Task: estimate the DFT-r2SCAN result for an arsenic substitutional on silicon (As_Si) (next to 1 C) in CSi₃ [P3m1] (on 1 of 27 sublattice sites).
Answer: average DOS within approximately ±0.4 eV of the Fermi level 0.188 states/eV per atom

Q: What does DFT-r2SCAN give for the (100) surface of costibite CoSbS [Pmn21] (5.4 Å film)?
A: The average DOS within approximately ±0.2 eV of the Fermi level is 0.361 states/eV per atom, the spin polarization near the Fermi level is 14.70 % and the maximum local spin moment is 1.064 μ_B.

Q: What does DFT-PBE give for Ta₃NbC₄ [P4/mmm]?
A: The average DOS within approximately ±0.4 eV of the Fermi level is 0.331 states/eV per atom.

Task: estimate the DFT-r2SCAN result for the (100) surface of CsCNS [Pnma] (4.1 Å film).
Answer: surface formation energy 0.12 J m-2

Q: What does rSCAN give for Ba₂SrHf₃O₉ [Cmmm] (remark: doubtful: it includes the strain energy of another functional's geometry)?
A: The formation enthalpy is -3.75 eV per atom.

Q: What does DFT-r2SCAN give for TiW [P2₁/m]?
A: The volume per atom is 16.1 Å3/atom.

Task: estimate the DFT-r2SCAN result for TaNbW2As8 [Cm].
Answer: average DOS within approximately ±0.4 eV of the Fermi level 0.319 states/eV per atom

Q: What does DFT-r2SCAN give for orthorhombic calcium dihydride(010) surface (5.3-Å-thick slab)?
A: The electron affinity χ is 0.85 eV.

Q: What does DFT-PBE give for CdZnSe₂(112̄0) surface [P3m1] (8.4-Å-thick slab)?
A: The VBM depth below vacuum is 5.84 eV.

Task: estimate the DFT-PBE result for a neutral oxygen interstitial (Oᵢ) in MoSi2-type Hf₂Cu [I4/mmm] (simulation box of 27 atoms).
Answer: average DOS within approximately ±0.4 eV of the Fermi level 0.556 states/eV per atom

Task: estimate the DFT-r2SCAN result for the (10-10) surface of hcp Ru [P63/mmc] (11.6 Å film).
Answer: average DOS within approximately ±0.2 eV of the Fermi level 1.126 states/eV per atom

Q: What does rVV10 give for ZrMo₂WTe₈ [Pm]?
A: The volume per atom is 27.3 Å3/atom.

Q: What does DFT-PBEsol give for Hf substituting for Nb in Li2NbBiO6 [R-3] (1 in 4)?
A: The unit-cell edge length a is 5.230 Å, the c-axis lattice parameter is 14.36 Å, the average distance from the dopant site to its 6 nearest neighbors is 2.054 Å and the change in average atomic volume is 1.080 %.

Task: estimate the DFT-PBEsol result for MoSi2-type FeAl₂(110) surface [I4/mmm] (10.5-Å-thick slab) (remark: doubtful).
Answer: mean nearest-neighbor separation 2.446 Å, slab thickness between the outermost nuclei 8.509 Å and shortest interatomic distance d_min 2.412 Å

Q: What does DFT-PBEsol give for Al5As4Sb [R3m]?
A: The min. optical phonon freq. at Γ (imag. as negative) is 42.12 cm^-1.

Q: What does vdW-DF-cx give for a neutral molybdenum-on-tungsten antisite (Mo_W) (site 1 of 2) in W₂MoS₄Se₂ [P3m1] (36-site supercell, all Δμ = 0 relative to the elemental phases) (remark: doubtful: it includes the strain energy of another functional's geometry)?
A: The defect formation enthalpy ΔH_f is -0.39 eV.

Task: estimate the MACE-MPA-0 (machine-learned potential) result for an aluminum substitutional on tin (Al_Sn) (site 2 of 2) in PbSn₂C₃ [P3m1] (on 1 of 8 sublattice sites).
Answer: substitution energy E_sub -0.80 eV

Q: What does DFT-PBE give for CdZn₂SSe₂ [Cm]?
A: The unit-cell edge length a is 13.58 Å, the unit cell dimension b is 4.067 Å, the c-axis lattice parameter is 5.803 Å, the mass per unit volume is 4.952 g cm⁻³, the mean nearest-neighbor separation is 2.441 Å and the cell angle beta (conventional cell) is 115.0 deg.

Task: estimate the DFT (LDA) result for body-centered cubic vanadium metal.
Answer: average DOS within approximately ±0.4 eV of the Fermi level 1.573 states/eV per atom

Q: What does DFT-PBEsol give for AlGaPAs [Pm]?
A: The bulk modulus B_0 is 78 GPa.

Q: What does SCAN give for TiSnO₄(100) surface [Cmmm] (10.0-Å-thick slab)?
A: The calculated band gap E_g is 1.33 eV.

Task: estimate the DFT-PBEsol result for Ti3CN2 [C2/c].
Answer: shortest interatomic distance d_min 2.095 Å

Task: estimate the DFT (LDA) result for Mg₂CdHg₂S₂Te₃ [Cm].
Answer: calculated band gap E_g 0.33 eV

Q: What does DFT-PBE give for V₂Al₅(100) surface [P4/mbm] (9.0-Å-thick slab) (remark: doubtful: it includes the strain energy of another functional's geometry)?
A: The surface formation energy is 2.00 J m-2.

Task: estimate the SevenNet-0 (machine-learned potential) result for Zr₂CO [R3̄m].
Answer: VRH shear modulus G 81.16 GPa, aggregate Young's modulus Y (VRH) 214.0 GPa, second-order elastic constant C11 321.9 GPa, second-order elastic constant C12 147.8 GPa, second-order elastic constant C13 141.5 GPa and second-order elastic constant C33 270.7 GPa

Q: What does DFT-PBE give for Zr₃WO₈ [P1] (remark: doubtful: the cell and its end members may not have kept one structure)?
A: The formation energy referenced to the P21/c phases of ZrO₂ and WO₂ is 63.42 meV atom⁻¹.

Q: What does DFT-r2SCAN give for a gallium substitutional on germanium (Ga_Ge) in Ti₂SiGe [P2/m] (ε_biaxial = +1.5%, strain plane (001) in the ordered-cell basis, doping level 1/6)?
A: The average DOS within approximately ±0.4 eV of the Fermi level is 0.549 states/eV per atom.

Q: What does MACE-MPA-0 (machine-learned potential) give for Al₃InGa₂As₆ [P1]?
A: The formation enthalpy is -0.39 eV per atom.

Task: estimate the DFT-PBEsol result for LiGaC [F4̄3m] (remark: doubtful).
Answer: mean high-frequency relative permittivity 8.682 and n_∞ (orientational average) 2.947

Task: estimate the rVV10 result for a selenium substitutional on iodine (Se_I) (3-fold site) in ZrTiN₂I₂ [Pmm2] (on 1 of 8 sublattice sites) (remark: doubtful: it includes the strain energy of another functional's geometry).
Answer: substitution energy E_sub 1.59 eV

Measurements on TiO2 (rutile, P42/mnm) find a formation enthalpy of -944 kJ/mol (298 K).
Task: estimate the DFT-r2SCAN result for TiO2(B) [C2/m].
Answer: formation enthalpy -3.33 eV per atom

Q: What does PBE+rVV10L give for ZrTiO₄ (zirconium titanate) [Pc]?
A: The volume per atom is 11.1 Å3/atom.